Computed values

Q: What does r2SCAN give for the (20-21) surface of Nd3MgAlS7 in P63 (another cut)?
A: The surface energy is 0.78 J/m2.

Q: What does r2SCAN give for the (10-11) surface of Zr4AlC2 in P63/mmc?
A: The surface energy is 1.93 J/m2.

Q: What does r2SCAN give for the (013) surface of Mn$_3$Fe$_9$Si$_4$ (manganese iron silicide) in Amm2?
A: The surface energy is 1.94 J/m2.

Task: estimate the r2SCAN+rVV10 result for the (111) surface of CdSnBi$_2$ intermetallic in I$\bar{4}$2d.
Answer: surface energy 0.51 J/m2

Q: What does r2SCAN give for the (121) surface of La$_6$Ni$_2$Bi intermetallic in Immm (without spin polarization)?
A: The surface energy is 0.69 J/m2.

Task: estimate the r2SCAN result for Ti$_3$BO (010) in Cmcm.
Answer: surface energy 2.06 J/m2

Q: What does r2SCAN give for the (131) surface of W2ReFeB3 in Cmcm?
A: The surface energy is 2.81 J/m2.

Task: estimate the r2SCAN result for the (10-14) surface of Pd3Ga2Sn4 in P-3m1 (remark: perhaps lowered by a distortion).
Answer: surface energy 0.65 J/m2

Task: estimate the r2SCAN result for Li$_3$Ti$_3$Ta$_5$Ir$_8$Si$_8$ (010) in Pmm2.
Answer: surface energy 2.79 J/m2

Task: estimate the r2SCAN result for BiCu$_{16}$Zn$_8$Si$_7$Te$_{31}$I (001) in Cm (remark: may be polar).
Answer: surface energy 0.37 J/m2

Task: estimate the r2SCAN result for Zn$_2$PCl (101) in I$\bar{4}$2d.
Answer: surface energy 0.37 J/m2

Q: What does r2SCAN+rVV10 give for the (112) surface of CoZn$_3$ intermetallic in I4/mmm?
A: The surface energy is 1.62 J/m2.

Task: estimate the r2SCAN result for the (001) surface of TiNi$_2$Cu intermetallic in I4/mmm (without spin polarization).
Answer: surface energy 2.54 J/m2

Q: What does r2SCAN give for tetragonal V$_5$Si$_3$ (100)?
A: The surface energy is 2.75 J/m2.

Task: estimate the r2SCAN+rVV10 result for the (110) surface of PrNiSb (praseodymium nickel antimonide) in F$\bar{4}$3m (without spin polarization).
Answer: surface energy 1.36 J/m2

Q: What does r2SCAN give for the (011) surface of V3Be2Si in Cmcm?
A: The surface energy is 3.08 J/m2.

Q: What does r2SCAN give for the (221) surface of Ta$_2$C (tantalum carbide) in Pbcn?
A: The surface energy is 3.44 J/m2.

Q: What does r2SCAN give for Ta$_4$BeSi$_3$As$_4$ (001) in P$\bar{4}$m2?
A: The surface energy is 0.85 J/m2.

Q: What does r2SCAN give for the (11$\bar{2}$0) surface of La$_{15}$Al$_{16}$O$_{48}$ (lanthanum aluminum oxide) in R32?
A: The surface energy is 1.53 J/m2.

Task: estimate the r2SCAN result for the (0001) surface of TiB in P63/mmc.
Answer: surface energy 2.20 J/m2

Task: estimate the r2SCAN result for EuB$_2$O$_4$ (010) in C2/c.
Answer: surface energy 0.65 J/m2

Q: What does r2SCAN give for the (10$\bar{1}$) surface of Zn$_{24}$Be$_7$PtTe$_{32}$ (zinc beryllium platinum telluride) in C2?
A: The surface energy is 0.47 J/m2.

Task: estimate the r2SCAN result for the (131) surface of CsCuAu$_4$ intermetallic in Cmmm (remark: perhaps lowered by a distortion).
Answer: surface energy 0.54 J/m2

Task: estimate the r2SCAN result for the (100) surface of HfCr$_2$ intermetallic in Fd$\bar{3}$m.
Answer: surface energy 2.37 J/m2

Task: estimate the r2SCAN+rVV10 result for InSeCl (20$\bar{1}$) in P2$_1$/c.
Answer: surface energy 0.21 J/m2

Task: estimate the r2SCAN result for the (11$\bar{2}$0) surface of Fe$_2$Co intermetallic in P$\bar{3}$m1.
Answer: surface energy 2.68 J/m2

Q: What does PBEsol give for the (0001) surface of hexagonal Ni2In in P63/mmc (no spin) (remark: perhaps lowered by a distortion)?
A: The surface energy is 1.27 J/m2.

Q: What does r2SCAN+rVV10 give for Mg$_3$GeS$_4$ (010) in Cmmm?
A: The surface energy is 0.55 J/m2.

Q: What does PBEsol give for the (105) surface of AcNi$_2$B$_2$ (actinium nickel boride) in I4/mmm (without spin polarization)?
A: The surface energy is 1.58 J/m2.

Task: estimate the r2SCAN+rVV10 result for the (001) surface of Sc$_2$S$_3$ (scandium sulfide) in P2$_1$/m.
Answer: surface energy 0.18 J/m2

Task: estimate the r2SCAN result for the (01$\bar{1}$6) surface of Ac$_3$O$_4$ (actinium oxide) in P$\bar{3}$m1.
Answer: surface energy 0.68 J/m2

Task: estimate the r2SCAN result for ZnSiN$_2$ (100) in Pca2$_1$.
Answer: surface energy 2.42 J/m2